We ran DFT (PBEsol) on CoZnSi in P2_1/m and found that its min. optical phonon freq. at Γ (imag. as negative) is 110.1 cm-1, its λe-ph is 0.235 and its electronic mean free path at T = 300 K is 8.632 nm.

We ran DFT (PBEsol) on CaAu3SnGe in P-6m2 and found that its min. optical phonon freq. at Γ (imag. as negative) is -31.48 cm-1.

When CaGeBr4 in C2/m is calculated with rVV10, the min. optical phonon freq. at Γ (imag. as negative) is 24.06 cm-1.

When WCu2Ag in P4/mmm is calculated with hybrid DFT (HSE06), the min. optical phonon freq. at Γ (imag. as negative) is 78.83 cm-1.

We ran DFT (r2SCAN) on KRbRuSe2Cl4 in I-4m2 (remark: doubtful: two programs disagree under PBEsol) and found that its min. optical phonon freq. at Γ (imag. as negative) is -93.48 cm-1.

We ran SevenNet-l3i5 (machine-learned potential) on Au2CdSnSe4 in I-42m and found that its min. optical phonon freq. at Γ (imag. as negative) is -33.86 cm-1.

We ran DFT (PBEsol) on Y2Se3 in C2/m (-1.5% biaxial strain in the (001) plane) and found that its min. optical phonon freq. at Γ (imag. as negative) is 75.89 cm-1.

We ran DFT (PBEsol) on Mn2FeSi in P4/mmm and found that its min. optical phonon freq. at Γ (imag. as negative) is 139.4 cm-1.